First-principles data

An O atom (bonded to 1 In, 1 Ga and 2 Zn; 3.36 Å from the defect) at interstitial H (charge -1; as a hydroxyl; nearest metals Zn at 2.2 Å, Zn at 2.3 Å, Ga at 2.4 Å, In at 2.7 Å and In at 3.0 Å) in amorphous form of InGaZnO4 was studied in LAK on r²SCAN geometries (remark: such values missed their lab check; a learned potential made the glass; it may ionize in a larger cell; metals trap two of the electrons, and in HSE06 such forms are almost never as stable as charge +1; includes a lasting rearrangement of the glass; the sign means little, as η is near 1), where its quadrupole coupling C_Q of ¹⁷O equals 2.23 MHz.
Within HSE06 on r²SCAN geometries, an O atom (bonded to 2 In and 2 Zn; 3.21 Å from the defect) at an O vacancy holding one H (charge -1; as H on metal; the missing O was bonded to 3 In and 1 Zn; nearest metals In at 1.9 Å, Zn at 2.3 Å, In at 2.3 Å, In at 2.5 Å and In at 3.7 Å) in amorphous In-Ga-Zn oxide (In:Ga:Zn = 5:1:3) (remark: such values missed their lab check; a learned potential made the glass; it may ionize in a larger cell; metals trap two of the electrons, and in HSE06 such forms are almost never as stable as charge +1) is found to have a quadrupole coupling C_Q of ¹⁷O of 2.57 MHz.
Within r²SCAN with semicore states, an O atom (bonded to 3 In and 1 Zn at 2.05 to 2.25 Å) in amorphous In-Zn oxide (In:Zn = 2:1) (defect-free, quenched sample 2) (remark: such values missed their lab check; a learned potential made the glass) is found to have a quadrupole coupling C_Q of ¹⁷O of -1.48 MHz.
An O atom (bonded to 2 In and 1 Ga; 2.62 Å from the defect) at an O vacancy holding two H (charge +2; as one H on metal and a hydroxyl; the missing O was bonded to 3 In and 1 Zn; nearest metals Zn at 1.9 Å, In at 2.0 Å, In at 2.3 Å, In at 2.9 Å and Zn at 3.7 Å) in amorphous mixed oxide of indium, gallium and zinc in the atomic proportions 1:1:2 was studied in HSE06 on r²SCAN geometries (remark: such values missed their lab check; a learned potential made the glass), where its quadrupole coupling C_Q of ¹⁷O equals 6.14 MHz.
An O atom (bonded to 1 In and 2 Ga; 3.19 Å from the defect) at interstitial H (charge -1; as a hydroxyl; nearest metals Ga at 2.4 Å, In at 2.5 Å, Ga at 2.8 Å, Ga at 2.9 Å and In at 3.0 Å) in amorphous mixed oxide of indium, gallium and zinc in the atomic proportions 1:2:1 was studied in HSE06 on r²SCAN geometries (remark: such values missed their lab check; a learned potential made the glass; it may ionize in a larger cell; metals trap two of the electrons, and in HSE06 such forms are almost never as stable as charge +1; includes a lasting rearrangement of the glass), where its quadrupole coupling C_Q of ¹⁷O equals 6.37 MHz.
An O atom (bonded to 2 In, 1 Ga and 1 Zn; 3.18 Å from the defect) at an O vacancy (charge 0; the missing O was bonded to 2 In and 1 Ga; nearest metals In at 1.7 Å, In at 1.8 Å, Ga at 2.4 Å, In at 3.0 Å and Ga at 3.4 Å) in amorphous In-Ga-Zn oxide (In:Ga:Zn = 3:2:1) was studied in HSE06 on r²SCAN geometries (remark: such values missed their lab check; a learned potential made the glass), where its quadrupole coupling C_Q of ¹⁷O equals 1.27 MHz.
An O atom (bonded to 1 In and 3 Zn at 1.93 to 2.22 Å) in amorphous oxide of In and Zn in the atomic ratio 1:1 (pristine, quenched model 3) was studied in r²SCAN with semicore states (remark: such values missed their lab check; a learned potential made the glass), where its quadrupole coupling C_Q of ¹⁷O equals -1.49 MHz.
Within HSE06 on r²SCAN geometries, an O atom (bonded to 3 In and 1 Zn; to 2 In and 1 Zn without the defect; 3.71 Å from the defect) at an O vacancy (charge 0; the missing O was bonded to 4 In; nearest metals In at 2.1 Å, In at 2.2 Å, In at 2.6 Å, In at 2.7 Å and Zn at 3.3 Å) in amorphous oxide of In and Zn in the atomic ratio 5:1 (remark: such values missed their lab check; a learned potential made the glass; the structure isn't a minimum in HSE06) is found to have a quadrupole coupling C_Q of ¹⁷O of 3.33 MHz.
Within r2SCAN meta-GGA, an O atom (bonded to 1 In and 2 Ga; 3.21 Å from the defect) at interstitial H (charge +1; as a hydroxyl; nearest metals Ga at 2.5 Å, Zn at 2.6 Å, In at 2.7 Å, Zn at 2.8 Å and In at 3.0 Å) in amorphous mixed oxide of indium, gallium and zinc in the atomic proportions 2:1:1 (remark: such values missed their lab check; a learned potential made the glass; includes a lasting rearrangement of the glass) is found to have a quadrupole coupling C_Q of ¹⁷O of 5.95 MHz and a field-gradient asymmetry η of 0.60.
Within HSE06 on r²SCAN geometries, an O atom (bonded to 4 In at 2.09 to 2.54 Å) in amorphous mixed oxide of indium, gallium and zinc in the atomic proportions 3:1:2 (pristine, quenched model 7) (remark: such values missed their lab check; a learned potential made the glass; the sign means little, as η is near 1) is found to have a quadrupole coupling C_Q of ¹⁷O of -3.06 MHz.
Within HSE06 on r²SCAN geometries, an O atom (bonded to 3 Ga; 2.64 Å from the defect) at interstitial H (charge +1; as a hydroxyl; nearest metals Ga at 2.3 Å, Zn at 2.4 Å, Zn at 2.7 Å, Zn at 2.7 Å and Ga at 3.2 Å) in amorphous mixed oxide of indium, gallium and zinc in the atomic proportions 1:3:2 (remark: such values missed their lab check; a learned potential made the glass) is found to have a quadrupole coupling C_Q of ¹⁷O of 6.07 MHz.
An O atom (bonded to 1 Ga and 3 Zn at 1.93 to 2.17 Å) in amorphous oxide of Ga and Zn in the atomic ratio 1:5 (pristine, quenched model 1) was studied in r²SCAN with semicore states (remark: such values missed their lab check; a learned potential made the glass), where its quadrupole coupling C_Q of ¹⁷O equals 3.05 MHz.
Within LAK on r²SCAN geometries, an O atom (bonded to 1 Ga and 2 Zn; to 1 In, 1 Ga and 2 Zn without the defect; 3.75 Å from the defect) at an O vacancy holding one H (charge -1; as H on metal; the missing O was bonded to 2 In and 2 Zn; nearest metals Zn at 2.0 Å, Zn at 2.1 Å, In at 2.1 Å, In at 2.3 Å and In at 3.7 Å) in amorphous In-Ga-Zn oxide (In:Ga:Zn = 5:1:6) (remark: such values missed their lab check; a learned potential made the glass; metals trap two of the electrons, and in HSE06 such forms are almost never as stable as charge +1; includes a lasting rearrangement of the glass) is found to have a quadrupole coupling C_Q of ¹⁷O of 4.09 MHz.
Within r2SCAN meta-GGA, an O atom (bonded to 1 Ga and 3 Zn; 3.81 Å from the defect) at an O vacancy (charge +2; the missing O was bonded to 1 Ga and 3 Zn; nearest metals Zn at 2.1 Å, Ga at 2.3 Å, Zn at 2.5 Å, Zn at 2.6 Å and Zn at 3.1 Å) in amorphous mixed oxide of indium, gallium and zinc in the atomic proportions 1:3:6 (remark: such values missed their lab check; a learned potential made the glass; includes a lasting rearrangement of the glass) is found to have a quadrupole coupling C_Q of ¹⁷O of 2.58 MHz and a field-gradient asymmetry η of 0.80.
An O atom (bonded to 2 Ga and 1 Zn; 2.85 Å from the defect) at an O vacancy holding two H (charge 0; as two H on metals; the missing O was bonded to 3 Ga; nearest metals Ga at 1.8 Å, Ga at 2.0 Å, Ga at 2.4 Å, Ga at 2.8 Å and Zn at 3.2 Å) in amorphous mixed oxide of indium, gallium and zinc in the atomic proportions 1:4:1 was studied in HSE06 on r²SCAN geometries (remark: such values missed their lab check; a learned potential made the glass), where its quadrupole coupling C_Q of ¹⁷O equals 5.19 MHz.
Within HSE06 on r²SCAN geometries, an O atom (bonded to 3 In; 2.92 Å from the defect) at an O vacancy holding one H (charge +1; as H on metal; the missing O was bonded to 4 In; nearest metals In at 2.0 Å, In at 2.5 Å, In at 2.6 Å, In at 3.0 Å and In at 3.7 Å) in amorphous form of In2O3 (remark: such values missed their lab check; a learned potential made the glass) is found to have a quadrupole coupling C_Q of ¹⁷O of 6.00 MHz.
An O atom (bonded to 1 Ga and 3 Zn at 1.85 to 2.03 Å) in amorphous mixed oxide of indium, gallium and zinc in the atomic proportions 1:1:4 (pristine, quenched model 4) was studied in r2SCAN meta-GGA (remark: such values missed their lab check; a learned potential made the glass), where its quadrupole coupling C_Q of ¹⁷O equals -3.26 MHz and its field-gradient asymmetry η equals 0.62.
An O atom (bonded to 2 Ga and 1 Zn; 2.73 Å from the defect) at interstitial H (charge +1; as a hydroxyl; nearest metals Ga at 2.3 Å, Zn at 2.3 Å, Ga at 2.4 Å, Ga at 2.6 Å and Zn at 2.8 Å) in amorphous Ga-Zn oxide (Ga:Zn = 1:1) was studied in HSE06 on r²SCAN geometries (remark: such values missed their lab check; a learned potential made the glass), where its quadrupole coupling C_Q of ¹⁷O equals 4.92 MHz.
Within LAK on r²SCAN geometries, an O atom (bonded to 2 Ga and 1 Zn; to 1 In, 2 Ga and 1 Zn without the defect; 3.20 Å from the defect) at an O vacancy (charge 0; the missing O was bonded to 3 In and 1 Zn; nearest metals Zn at 1.8 Å, In at 2.1 Å, In at 2.6 Å, In at 2.7 Å and Ga at 3.1 Å) in amorphous In-Ga-Zn oxide (In:Ga:Zn = 4:2:3) (remark: such values missed their lab check; a learned potential made the glass) is found to have a quadrupole coupling C_Q of ¹⁷O of -2.22 MHz.
An O atom (bonded to 4 In; 2.72 Å from the defect) at an O vacancy holding one H (charge +1; as H on metal; the missing O was bonded to 3 In and 1 Ga; nearest metals In at 2.2 Å, In at 2.3 Å, Zn at 2.8 Å, In at 2.8 Å and Ga at 3.3 Å) in amorphous mixed oxide of indium, gallium and zinc in the atomic proportions 4:1:1 was studied in HSE06 on r²SCAN geometries (remark: such values missed their lab check; a learned potential made the glass), where its quadrupole coupling C_Q of ¹⁷O equals 2.30 MHz.
An O atom (bonded to 3 Ga; 3.85 Å from the defect) at interstitial H (charge +1; as a hydroxyl; nearest metals Ga at 2.4 Å, Ga at 2.5 Å, Ga at 2.6 Å, Ga at 2.6 Å and Ga at 2.7 Å) in amorphous Ga2O3 was studied in LAK on r²SCAN geometries (remark: such values missed their lab check; a learned potential made the glass), where its quadrupole coupling C_Q of ¹⁷O equals 4.25 MHz.
Within LAK on r²SCAN geometries, an O atom (bonded to 2 Ga and 1 Zn at 1.83 to 1.94 Å) in amorphous In-Ga-Zn oxide (In:Ga:Zn = 2:2:1) (defect-free, quenched sample 2) (remark: such values missed their lab check; a learned potential made the glass) is found to have a quadrupole coupling C_Q of ¹⁷O of 4.76 MHz.
An O atom (bonded to 2 In, 1 Ga and 1 Zn at 1.85 to 2.25 Å) in amorphous In-Ga-Zn oxide (In:Ga:Zn = 3:1:1) (defect-free, quenched sample 2) was studied in r2SCAN meta-GGA (remark: such values missed their lab check; a learned potential made the glass), where its quadrupole coupling C_Q of ¹⁷O equals 3.06 MHz and its field-gradient asymmetry η equals 0.42.